Calculated properties

Task: estimate the B3LYP-D4/C-PCM result for the first transition state in the aqueous oxidation of the Si-Si bond of Si(SiH3)2F-SiH3 (a cluster model of silicon) by H2SO5 (3 further explicit waters, etchant at 1 mol/L, its parts already together, multistep oxidation; at this point: Si-O forms and H transfer) (remark: the vibrations don't confirm a saddle).
Answer: Si–Si(leaving group) distance 2.363 Å, imaginary frequency (absolute value) 21 cm-1, Si-O distance (forming bond) 1.883 Å and forming bond–leaving group bond angle 84 degrees

Task: estimate the r2SCAN+rVV10 result for Si(OEt)4 adsorbed on hydroxylated wurtzite ZnO(0001), with 5.6 bridging OH per nm² (coverage 0.92 per nm², intact) (remark: the slab has an unscreened polarization field; a bond of the surface opens).
Answer: deformation energy of the surface 2.42 eV, ΔE_def of the adsorbate 4.22 eV, interaction energy of the deformed adsorbate and surface -8.80 eV and nonlocal dispersion component of E_ads -0.90 eV

Q: What does r²SCAN give for an O atom (neighbours Zn at 1.95 Å (which has 4 O), In at 2.16 Å (5 O), In at 2.17 Å (6 O), In at 2.47 Å (5 O)) in indium zinc oxide (amorphous, 5 In per 1 Zn) (defect-free, melt-quenched sample 5) (remark: not checked against measurements; a learned potential made the glass)?
A: The initial-state chemical shift of the O 1s binding energy from its mean in the defect-free film is 0.39 eV.

Task: estimate the HSE06 ΔSCF result for a Si atom (bonded to 4 O at 1.56 to 1.77 Å; 2.7 Å from the defect's centre; 1.2 Å into the amorphous SiO2 from the interface) at an O vacancy (charge +2; 2.9 Å into the amorphous SiO2 from the interface) in a stack of all-amorphous Al2O3-on-SiO2 stack (remark: atoms' shifts narrowly missed their lab check; one small model of the interface; the frozen core made Si's shifts 12% too large in test molecules).
Answer: Si 2p core-electron binding energy shift (ΔCEBE), zeroed at the interior average of the amorphous SiO2 film without the defect 1.37 eV

Q: What does r2SCAN+rVV10 give for polar orthorhombic Hf0.5Zr0.5O2 (space group Pca2_1) with 3.12% of the cations replaced by Ga and 3.12% by P (zero pressure, one Hf15Zr15GaPO64 SQS)?
A: The mass density is 7.995 g/cc and the effective infrared-active mode frequency is 299 cm-1.

Q: What does PBEsol give for polar orthorhombic (Pca21) Hf0.5Zr0.5O2 with Ca on 3.12% of the cation sites and W on 3.12% of the cation sites (stress-free, one quasi-random Hf15Zr15CaWO64 cell, single domain, axis 1 the long one and 3 along the polarization as counted from fluorite) (remark: not checked against measurements)?
A: The elastic modulus C44 is 83 GPa, the elastic modulus C55 is 83 GPa and the elastic modulus C66 is 121 GPa.

Task: estimate the r²SCAN result for a pair made of B incorporated on the C sublattice and Al incorporated on the Si sublattice in 4H-carborundum (4H polytype, charge 0, on the C site with 4 Si at 1.89 Å and the Si site with 4 C at 1.89 to 1.90 Å, atom: Al with 3 C at 1.94 Å and 1 B at 2.30 Å, part of the defect).
Answer: net Bader charge on Al in the ground state 2.22 e

Q: What does PBEsol ΔSCF on r2SCAN+rVV10 geometries give for a C atom (in a molecule with no bond to the surface; bonded to 3 H and N; C-N 1.44 Å; one of 8 alike) of intact adsorbed Ta(NMe2)5 on bare NiAl(110) (coverage 1.08 per nm²) (remark: not checked against measurements)?
A: The C 1s XPS chemical shift vs. C bonded to 3 H and N in gas-phase Ta[N(CH3)2]5 (adsorbate-free surface work function added) is -1.10 eV.

Task: estimate the vdW-DF2 result for XeF2 on the bare tantalum (110) surface (coverage 0.81 per nm², reacted: split into Xe (unbound) and 2 × F (on Ta), 2 Xe-F bonds opened).
Answer: length of the shortest adsorbate-to-surface F-Ta bond 2.25 Å

Task: estimate the HSE06 result for a pair made of S incorporated on the N sublattice and Be incorporated on the Ga sublattice in wurtzite gallium mononitride (P63mc) (lowest-energy structure taken separately for each charge) (remark: not checked against measurements).
Answer: minimum principal component of the elastic dipole tensor for q = 0 (positive = expansive) 4.0 eV, median of the three elastic dipole tensor eigenvalues for the defect with charge 0 (positive when the crystal tends to expand) 4.6 eV and largest principal value of the elastic dipole tensor in charge state 0 (positive for lattice expansion) 7.7 eV

Task: estimate the r²SCAN result for yttrium- and molybdenum-codoped HfO2, space group Pbcn (No. 60), cation-site fractions 6.25% Y and 3.12% Mo (zero pressure, one Hf29Y2MoO64 SQS) (remark: not checked against measurements).
Answer: shortest edge length of the pseudo-cubic unit cell 4.925 Å, pseudocubic lattice parameter bpc, with apc ≤ bpc ≤ cpc 5.232 Å and largest of the three pseudocubic cell lengths 5.753 Å

Task: estimate the r²SCAN result for F on O's site next to interstitial H in α-SnO (P4/nmm) (charge +2, C1 symmetry, local vibrational mode: the highest of 3, mainly a stretch of O-H).
Answer: change in harmonic wavenumber upon deuteration at the defect's H site -908.3 cm-1, harmonic isotopic frequency ratio ω_H/ωD (D substituted for the H atom of the defect) 1.373 and harmonic wavenumber shift Δν for ¹⁸O-for-¹⁶O substitution at one oxygen atom 0.98 Å from the defect's hydrogen -11.1 cm-1